First-principles data

Y3Ir2NiAl3 (P-62m) by PBEsol -> bulk modulus K 122 GPa
Sb2SSe2 (R-3m, #166), 2D sheet, 1 layer by r2SCAN+D3(BJ) -> cleaving energy 0.33 J m-2
ordered PbSe0.375Te0.625 (P2/m, #10) by LAK -> onset energy of strong light absorption (abs. coeff. 10/μm) 1.750 eV, R at 589 nm 58.09 %, n at 589 nm 6.586, optical extinction coefficient at a wavelength of 589 nm 2.304, n at 193 nm 1.022, optical extinction coefficient at a wavelength of 193 nm 0.965
TaWS3Se (P1, #1), Se-site Cl (next to 2 Ta and 1 W), 1 in 4 by rVV10 -> ΔE_sub -1.05 eV
TiAuAl (I4mm) by PBEsol -> DOS within ~0.2 eV of EF 0.547 states/eV per atom, average Fermi velocity 3.969 10⁵ m/s
CsHgBiF6 (P312), neutral F vacancy, 27-atom cell, from the pure elements by LDA (remark: doubtful: it includes the strain energy of another functional's geometry) -> energy of formation 4.67 eV
Ge2Te (P21/m) by HSE06 -> theoretical Eg 0.00 eV
Sb2Te3 (P-3m1, #164), 2D sheet, 3 layers by HSE06+D3 -> cleaving energy 0.24 J m-2
W5Mo2C7 (P-6m2, #187), W-site Zr (site 1 of 3), 20% Zr by r2SCAN -> DOS within ~0.4 eV of EF 0.288 states/eV per atom
Ba2TiMnSe6 (P-3m1, #164) by PBEsol (remark: not the ground state) -> lowest optical phonon frequency at Γ (imaginary shown as negative) -43.68 cm-1
MgSc2Pd3 (P4/mmm) by r2SCAN -> DOS within ~0.2 eV of EF 0.504 states/eV per atom
(1 0 0)-oriented Sr2Sc2Bi2S surface (I4/mmm, #139), 7.3 Å film by HSE06 -> DOS within ~0.2 eV of EF 0.435 states/eV per atom